We ran PBEsol on rescaled r2SCAN geometries on a free-standing 0.42 nm diameter [110] nanowire of Mo (Im-3m) (4 atoms per repeat, 300 K, current along the wire) (remark: not checked against measurements) and found that its ballistic Landauer conductance is 4.01 G₀, its ballistic Landauer conductance per cross-sectional area G/A is 2.25 ×10¹⁵ S/m², its area-normalized ballistic conductance relative to bulk is 1.82 and its electrical conductivity normalized to the bulk value for the same constant relaxation time is 1.54.
We ran ωB97M-V//ωB97X-D3(BJ) on the ScCl₂ + iPr⁺ fragmentation channel of gaseous Sc(iPr)Cl₂ under electron impact, with 2 e⁻ outgoing (remark: not checked against measurements; unsure, as CCSD(T) disagrees) and found that its thermochemical threshold at 0 K is 9.89 eV.
We ran DD-PBE0 on HSE06 geometries on a C–Ca defect pair (C_Al–Ca_Al) in α-Al₂O₃ (R3̄c, #167) (charge -3, spin 1/2, about C1 symmetry, nucleus: Al with 6 O at 1.81 to 2.04 Å, 2.78 Å from the atom with the most spin) (remark: the isotropic part lacks core polarization) and found that its isotropic component of the aluminum-27 hyperfine interaction is 38.2 MHz and its b(²⁷Al) = (A∥ − A_iso)/2 is 2.85 MHz.
When a Sb-vacancy complex (Sb_Ge–V_Ge) in diamond-cubic Ge (most stable configuration of each charge state) is calculated with r²SCAN, the relaxation volume for q = -2, EF at the VBM is -8.6 Å^3, the trace of the relaxation volume tensor for q = -2, EF at the CBM is -23.5 Å^3, the min. slope of formation energy vs. (001) biaxial tensile strain across orientational variants of the defect, q = -2, EF = VBM is 32 meV/%, the max. slope of formation energy vs. (001) biaxial tensile strain across orientational variants of the defect, q = -2, EF = VBM is 87 meV/%, the lowest slope of formation energy vs. tensile strain among defect orientations, uniaxial stress along [110], charge -2, Fermi level at the valence band maximum is 5 meV/% and the formation energy change per unit tensile strain under [110] uniaxial stress, highest value over orientations, q = -2, EF at the valence band maximum is 81 meV/%.
When the gas-phase reaction of (η5-C5H5)Ni(NO) with N₂H₄ to form Ni(NH₂NH)(NO) and C5H6 is calculated with ωB97M-V//ωB97X-D3(BJ) (remark: this method missed its lab check on activation energies; spin-contaminated), the enthalpy barrier at 298 K with respect to the free reactants on the singlet potential energy surface is 138.8 kJ/mol.
When an In atom (bonded to 6 O; 3.90 Å from the defect) at an O vacancy holding one H (charge -1; as H on metal; the missing O was bonded to 2 In, 1 Ga and 1 Zn; nearest metals In at 1.7 Å, Zn at 2.2 Å, Ga at 2.3 Å, In at 3.1 Å and Ga at 3.4 Å) in amorphous oxide with a metal composition of In:Ga:Zn = 2:3:1 is calculated with HSE06 on r2SCAN geometries (remark: such values missed their lab check, which had only other elements; a learned potential made the glass; it may ionize in a larger cell; metals trap two of the electrons, and in HSE06 such forms are almost never as stable as charge +1; the sign means little, as η is near 1), the ¹¹⁵In NQCC (C_Q) is 101 MHz.
We ran PBEsol on HSE06 geometries on an O vacancy with added H (charge +1; 0.8 Å into the amorphous SiO2 from the interface at the Si face (0001) of 4H-SiC; nearest its centre are H at 0.1 Å, Si at 1.7 Å and Si at 1.7 Å) in a stack of nitrided SiO₂/4H-SiC (polar faces) (remark: atoms' shifts narrowly missed their lab check; one small model of the interface; a lower structure may be missing) and found that its defect-induced initial-state C 1s core-level shift for one atom 3.7 Å from the defect center is 0.44 eV.
When the band of the scissor of BH2 bonded to B (one mode per cell) at the reacting site after the step Si-H* + B2H6 → Si-B2H5* + H2 on H-saturated Si(100)-2×1 (two H per dimer, one on each Si) (in-plane cell area of 1.2 nm²) is calculated with GGA-PBEsol (remark: not checked against measurements; the product may have lower forms; rough, from few k-points), the integrated IR absorption intensity per cell, summed over both in-plane polarisations is 45 km/mol.
We ran rev-vdW-DF2//r2SCAN+rVV10 on the reaction HF(g) → F(surface) + 1/2 H2(g) on F/GaAs(110) with 3.0 F atoms nm⁻² adsorbed on the originally clean surface (surface area of 1.35 nm² per cell) (remark: r2SCAN+rVV10 missed its lab check on metals; a rebuilt layer, which a real surface needn't reach) and found that its integral reaction energy at this coverage, averaged from zero coverage is -0.73 eV.
When the etch reaction CuO(s) + 2 HCl(g) + NH3(g) → CuCl2(NH3)(g) + H2O(g) of CuO bulk (P21/c) is calculated with rev-vdW-DF2//r2SCAN+rVV10 (remark: only r2SCAN+rVV10 has a lab check's verdict; r2SCAN+rVV10 distorts this crystal's cell), the overall reaction energy, normalized per atom removed is -0.77 eV.
When densified a-SiO₂ with one extra Ga atom (for q = +2, averaged over cells with only the lowest-energy site of each counted) is calculated with r²SCAN (remark: this method missed its lab check; the glass is a bond-switching model), the shortest interatomic distance from Ga is 1.89 angstrom.
We ran DD-r2SCAN on a Mg–vacancy defect pair (Mg_Si–V_Si) in 4H-SiC (Si_h–Si_k site pair, M(q = -2) = 2 μ_B, M(q = -3) = 3 μ_B) (remark: the same atoms are lower as another defect; the spin is unsure; may be a broken-symmetry spin state; the pair isn't bound at some charges) and found that its trap level Et − Ev (2−/3−) is 2.33 eV and its trap depth Ec − Et (2−/3−) is 1.17 eV.
When Al occupying the Ru sublattice at the Σ9 (221)[11̄0] symmetric tilt boundary of CsCl-structured RuAl (with 1.25 solute atoms per square nanometre) is calculated with GGA-PBEsol (remark: not checked against measurements), the energy of segregation from the same kind of site in bulk RuAl to the most stable site (negative if bound) is -0.78 eV.
When a single Co adatom on Mo-substituted Al(111) (Mo in 1/4 of the top layer) is calculated with GGA-PBEsol (remark: the adatom is metastable, as it's lower once it enters or rearranges the surface; the adatom is partly embedded, or the surface buckles under it; functionals disagree on its spin; the added element's arrangement is assumed), the shortest adatom–Mo bond length at the global-minimum site is 2.24 angstrom, the Δz from the clean surface's topmost atom, at the most stable binding site is 0.54 angstrom, the q_Bader at the most stable adsorption site is -1.77 e and the absolute Hirshfeld spin moment of the adatom at its most stable site is 0.00 μ_B.
We ran LAK on r2SCAN geometries on InGaZnO4 (R3m) with Sc on 11.1% of the Zn sites (1.4×10²¹ cm⁻³) (crystal with Ga and Zn in separate layers, periodic array of neutral dopants, at the undoped r2SCAN lattice, no spin-orbit coupling) (remark: the same calculation in HSE06 missed its lab check) and found that its theoretical carrier-induced bandgap shift at matched electron density (undoped host, uniform neutralising background) is 0.017 eV, its upward shift of the absorption onset energy (pristine host, same electron density, uniform neutralising background) is 1.343 eV, its electron optical effective mass (undoped host, same electron concentration, jellium background) is 0.465 mₑ and its unscreened plasma frequency of the undoped host with the same number of electrons in a jellium background is 2.01 eV.
We ran RPBE//r2SCAN+rVV10 on the etch step *ReF4 + *F → ReF5(g) (the Re is an adatom, and takes F from the terrace) on F-covered Re(0001) (8.6 F atoms per nm² on the terrace) (surface area of 1.05 nm² per cell) (remark: not checked against measurements; the open-shell product is less sure; the reference surface relaxed to a lower form; the surface rearranged as it relaxed) and found that its overall barrier including desorption (largest rise from any state to a later one) is 1.13 eV.